| formula | space group | case | theory | remark | result |
|---|---|---|---|---|---|
| ZrOsP | P31m, No. 157 | S_P defect (next to 6 Os and 3 Zr), 1 in 9 | PBEsol | doubtful: the average over energy may be far from the value at the Fermi level itself, and can even change the other way | DOS within ~0.4 eV of E_F 0.461 states/eV per atom |
| Ti₃Ta₂Si₃ | Ama2, No. 40 | Sc_Ta defect (15-fold site), 12.5% Sc | PBEsol | - | DOS within ~0.4 eV of E_F 0.704 states/eV per atom |
| (001) RuRh surface | C2/m, No. 12 | 12.3 Å film | r²SCAN | - | E_vac − E_F 5.00 eV |
| (010) NiAuSn₈ surface | C222, No. 21 | 5.8 Å film | PBE | doubtful | DOS within ~0.2 eV of E_F 0.193 states/eV per atom |
| NaYBi | I4/mmm, No. 139 | - | PET-OMAD-S (machine-learned potential) | - | formation enthalpy -0.49 eV per atom |
| (112̄0) ordered Cd₀.₅Zn₀.₅S surface | R3m, No. 160 | 8.0 Å film | PBE | - | IP 6.05 eV |
| Ti₂MnBe | Fm3̄m, No. 225 | - | r²SCAN | - | DOS within ~0.4 eV of E_F 0.539 states/eV per atom |
| ordered In₀.₅Ga₀.₅S | R3m, No. 160 | freestanding sheet, 2 layers | PBEsol+D3 | doubtful | IP 5.69 eV |
| ZrCo2 | Fd-3m | Mo substituting for Co, 6.25% Mo | PBE | - | DOS within ~0.4 eV of E_F 1.227 states/eV per atom |
| YB4 | P4/mbm | - | LDA | - | DOS within ~0.4 eV of E_F 0.108 states/eV per atom |
| CuCrS₂ (copper chromium disulfide) | R3m, No. 160 | (112̄0) facet, 6.9 Å film | SCAN | - | IP 5.09 eV |
| CaAl₂CGe | P3m1, No. 156 | neutral Va_Al defect (4-fold site), 30-atom cell, from the pure elements | MACE-MPA-0 (machine-learned potential) | doubtful: it relaxed to a cell whose proportions differ from the given one's by over 8% | defect formation enthalpy ΔH_f 0.75 eV |
| TiNb₂CN₂ | I4mm, No. 107 | - | PBE | - | DOS within ~0.4 eV of E_F 0.409 states/eV per atom |
| (010) Pb₆SeS₅ surface | C2/m, No. 12 | 6.4 Å film | PBE | - | E_vac − E_F 4.27 eV |
| Si₂N₂O (disilicon dinitride oxide) | Cmc2₁, No. 36 | As_O defect, 1 in 6 | LAK | doubtful: it includes the strain energy of another functional's geometry | substitution energy 7.14 eV |
| (100) CsScF₄ surface | I4̄m2, No. 119 | 12.2 Å film | optB88-vdW | - | IP 8.00 eV |